First-principles data

Crystal	Symmetry	Functional	Result
Sc6CoSb2	P-62m	r2SCAN	unscreened plasma energy of free electrons 2.00 eV; least unscreened plasma energy over polarisations 1.49 eV; lowest plasmon 14.84 eV; sunlight absorbed by an opaque piece 52 %; daylight through a 10 nm film 34 %; width of hyperbolic range 0.00 eV
Sr$_2$YScS$_4$	P2/m, monoclinic	r2SCAN	unscreened plasma energy of free electrons 4.08 eV; least unscreened plasma energy over polarisations 3.51 eV; lowest plasmon 2.12 eV; width of clear window above plasmon 1.60 eV; plasmonic quality −ε1/ε2 at 633 nm 0.42; sunlight absorbed by an opaque piece 54 %
CsCl-type CaPd	Pm-3m	r2SCAN	unscreened plasma energy of free electrons 4.81 eV; lowest plasmon 9.72 eV; plasmonic quality −ε1/ε2 at 633 nm 1.5; sunlight absorbed by an opaque piece 31 %; daylight through a 10 nm film 50 %; mean interband ε2 from 800 to 2500 nm 39
Ca$_2$Ag$_2$Au$_{15}$	R-3m, rhombohedral	r2SCAN	unscreened plasma energy of free electrons 5.22 eV; least unscreened plasma energy over polarisations 4.76 eV; plasmonic quality −ε1/ε2 at 633 nm 1.7; sunlight absorbed by an opaque piece 29 %; daylight through a 10 nm film 47 %; width of hyperbolic range 0.00 eV
Sc$_4$CuZnAl$_2$	R-3m, rhombohedral	r2SCAN	unscreened plasma energy of free electrons 3.25 eV; lowest plasmon 13.76 eV; plasmonic quality −ε1/ε2 at 633 nm 0.04; sunlight absorbed by an opaque piece 47 %; daylight through a 10 nm film 26 %; width of hyperbolic range 0.00 eV
SrRh$_5$Sb$_3$	Cmcm, orthorhombic	r2SCAN	unscreened plasma energy of free electrons 2.20 eV; least unscreened plasma energy over polarisations 1.67 eV; lowest plasmon 14.39 eV; plasmonic quality −ε1/ε2 at 633 nm 0.20; sunlight absorbed by an opaque piece 44 %; daylight through a 10 nm film 28 %
Th$_4$Si$_3$S	I4/mmm, tetragonal	r2SCAN	unscreened plasma energy of free electrons 3.37 eV; least unscreened plasma energy over polarisations 2.88 eV; lowest plasmon 14.23 eV; sunlight absorbed by an opaque piece 54 %; daylight through a 10 nm film 31 %; width of hyperbolic range 0.00 eV
SrRh$_2$InSn	P4/nmm, tetragonal	r2SCAN	unscreened plasma energy of free electrons 4.02 eV; least unscreened plasma energy over polarisations 3.75 eV; lowest plasmon 12.37 eV; plasmonic quality −ε1/ε2 at 633 nm 0.53; sunlight absorbed by an opaque piece 38 %; daylight through a 10 nm film 33 %
HfZr2In	P4/mmm	r2SCAN	unscreened plasma energy of free electrons 3.77 eV; least unscreened plasma energy over polarisations 3.65 eV; lowest plasmon 16.06 eV; plasmonic quality −ε1/ε2 at 633 nm 0.20; sunlight absorbed by an opaque piece 38 %; daylight through a 10 nm film 23 %
Ca$_2$Au$_2$In$_3$Al	Cm, monoclinic	r2SCAN	unscreened plasma energy of free electrons 4.49 eV; least unscreened plasma energy over polarisations 4.00 eV; lowest plasmon 11.76 eV; plasmonic quality −ε1/ε2 at 633 nm 0.07; sunlight absorbed by an opaque piece 40 %; daylight through a 10 nm film 20 %
Sc$_6$Ni$_5$	Immm, orthorhombic	r2SCAN	unscreened plasma energy of free electrons 3.45 eV; least unscreened plasma energy over polarisations 2.45 eV; lowest plasmon 13.24 eV; plasmonic quality −ε1/ε2 at 633 nm 0.09; sunlight absorbed by an opaque piece 42 %; daylight through a 10 nm film 43 %
ScMg$_3$Ag	C2/m, monoclinic	r2SCAN	unscreened plasma energy of free electrons 3.64 eV; least unscreened plasma energy over polarisations 3.32 eV; lowest plasmon 10.94 eV; plasmonic quality −ε1/ε2 at 633 nm 0.43; sunlight absorbed by an opaque piece 33 %; daylight through a 10 nm film 26 %